Computed values

r2SCAN gives Fd-3m Ge_(1−x)In_x with x = 0.781% (3.4×10²⁰ substitutional In atoms per cm³) (periodic array of neutral dopants, at the undoped r2SCAN lattice, conduction band edge taken at L) (remark: the same calculation in HSE06 missed its lab check) a spin-orbit-induced change in the Drude effective mass of the dopant-free host with the same number of holes in rigid bands of 18 %.
r2SCAN+rVV10//rev-vdW-DF2 gives the surface dissociation step CH₃CH(CH₃)NC(CH₃)NC(CH₃)CH₃* + * → CH₃CH(CH₃)NC(CH₃)NC(CH₂)CH₃* + H* on Co/Si-terminated CoSi(100) (remark: the same calculation in rev-vdW-DF2 missed its lab check; the slab's lower magnetic state isn't used) a transition-state energy relative to the adsorbed reactant of 0.27 eV and an E_TS relative to the gas-phase reactant of -2.75 eV.